Calculated properties

Calculations on the band of the umbrella of SiH3 bonded to Si (one mode per cell) at the reacting site after the step Si2H6(g) → Si2H5* + H* (at the two atoms of one dimer (bare Si and bare Si)) on Si(001)-(2×1):H surface (termination intact outside the sites involved) (2.4 nm² cell) with PBEsol (remark: not checked against measurements; the product may have lower forms) yield an infrared intensity (per cell, field normal to the surface) of 6.1 km/mol.